Computed values

## BrOPr (P4/nmm, No. 129), Se_Br defect, in the growth that favours it most
r²SCAN+rVV10 with HSE06 band edges results
formation energy with the Fermi level at midgap: 0.23 eV

## PtS (P4_2/m, No. 84), N_S defect, in the growth that favours it most
r²SCAN with HSE06 band edges results
formation energy with the Fermi level at midgap: 3.39 eV